low-density non-crystalline InGaZnO₄ (mass density 5.53 g/cm³), Zn atom (bonded to 4 O; 3.19 Å from the defect) at an O vacancy holding one H (charge +1; as H on metal; the missing O was bonded to 1 In, 1 Ga and 1 Zn; nearest metals Zn at 1.9 Å, In at 2.1 Å, Ga at 2.7 Å, Zn at 3.4 Å and Zn at 3.4 Å)
functional: LAK on r2SCAN geometries
remark: such values missed their lab check; a learned potential made the glass; includes a lasting rearrangement of the glass; the sign means little, as η is near 1
C_Q(⁶⁷Zn): -28.6 MHz